Simulation summary

Q: What does r2SCAN give for a neutral Te vacancy in Mn3Si2Te6 (P-31c) (44 atoms/cell) (remark: not the ground state)?
A: The mean outward shift of the defect site's first shell of neighbours is 0.067 Å and the largest shift of a host atom is 0.443 Å.

Q: What does r2SCAN give for a neutral O vacancy in BaIn2O4 (Fd-3m) (28 atoms/cell)?
A: The mean outward shift of the defect site's first shell of neighbours is -0.026 Å and the largest shift of a host atom is 1.109 Å.

Q: What does r2SCAN give for a neutral Hf vacancy (next to 6 C) in Hf3AlCN (P-3m1) (48 atoms/cell)?
A: The mean outward shift of the defect site's first shell of neighbours is 0.109 Å and the largest shift of a host atom is 0.111 Å.

Q: What does PBEsol give for a neutral Ge vacancy in ZrTiGe2Te2 (P4mm) (24 atoms/cell)?
A: The mean outward shift of the defect site's first shell of neighbours is -0.021 Å and the largest shift of a host atom is 0.079 Å.

Task: estimate the r2SCAN result for a neutral Hf-on-Al antisite (next to 3 Al, 8 Co and 3 Hf) in HfCo3Al2 (P-3m1) (36 atoms/cell).
Answer: mean outward shift of the defect site's first shell of neighbours 0.038 Å and largest shift of a host atom 0.095 Å

Q: What does r2SCAN give for a neutral Ga-on-Rh antisite in VRh2Ga (P4/mmm) (32-atom cell)?
A: The mean outward shift of the defect site's first shell of neighbours is 0.044 Å and the largest shift of a host atom is 0.178 Å.

Task: estimate the r2SCAN result for a neutral In vacancy in BaAgInP2 (C2/m) (30-atom cell).
Answer: mean outward shift of the defect site's first shell of neighbours -0.059 Å and largest shift of a host atom 0.800 Å

Q: What does r2SCAN give for a neutral Ru-on-Cu antisite (site 3 of 3) in RuCu3Zn4 (P4/mmm) (32-atom cell)?
A: The mean outward shift of the defect site's first shell of neighbours is 0.020 Å and the largest shift of a host atom is 0.054 Å.

Q: What does PBEsol give for a neutral Ag-on-Pt antisite (site 4 of 4) in Y2Pt9Ag (P4/mmm) (24-atom cell)?
A: The mean outward shift of the defect site's first shell of neighbours is 0.011 Å and the largest shift of a host atom is 0.049 Å.

Q: What does r2SCAN give for a neutral Si vacancy (site 1 of 2) in hR6-CaSi2 (24 atoms/cell)?
A: The mean outward shift of the defect site's first shell of neighbours is -0.352 Å and the largest shift of a host atom is 0.399 Å.

Task: estimate the PBEsol result for a neutral In-on-Sn antisite (next to 3 Cu) in AuCuIn2Sn4 (P3m1) (32 atoms/cell).
Answer: mean outward shift of the defect site's first shell of neighbours 0.024 Å and largest shift of a host atom 0.056 Å

Q: What does PBEsol give for a neutral I vacancy (5-fold site) in alpha-Cs2CdI4 (P2_1/m) (28 atoms/cell)?
A: The mean outward shift of the defect site's first shell of neighbours is 1.438 Å and the largest shift of a host atom is 1.448 Å.

Q: What does HSE06 give for a neutral Tl vacancy in Na2AgTlF6 (R3) (40 atoms/cell)?
A: The mean outward shift of the defect site's first shell of neighbours is 0.327 Å and the largest shift of a host atom is 0.564 Å.

Task: estimate the PBEsol result for a neutral Mo vacancy (site 3 of 3) in Mo3Co2PtAl2 (Pm) (32-atom cell).
Answer: mean outward shift of the defect site's first shell of neighbours -0.074 Å and largest shift of a host atom 0.285 Å

Q: What does r2SCAN give for a neutral As-on-Sb antisite in Hf4Sb2AsP (P-3m1) (32 atoms/cell)?
A: The mean outward shift of the defect site's first shell of neighbours is -0.110 Å and the largest shift of a host atom is 0.121 Å.

Task: estimate the r2SCAN result for a neutral Zn-on-Al antisite in ZnAl (P4/nmm) (32 atoms/cell).
Answer: mean outward shift of the defect site's first shell of neighbours -0.005 Å and largest shift of a host atom 0.016 Å